First-principles data

At the OFR2 level, a (100)-oriented surface of FeTi4 in I4/m (14.1 Å thick layer) (remark: doubtful: it includes the strain energy of another functional's geometry) shows an E_surf of 2.38 J/m².